Task: estimate the phonons at Γ and the response to a field (r2SCAN) result for CdMgP₄Si₂ in #82.
Answer: static dielectric constant used in AMSET 11.0 and effective POP energy 46 meV

Task: estimate the phonons at Γ and the response to a field (r2SCAN+rVV10) result for bismuth(III) sulfide in #62.
Answer: static dielectric constant used in AMSET 65.8 and effective POP energy 27 meV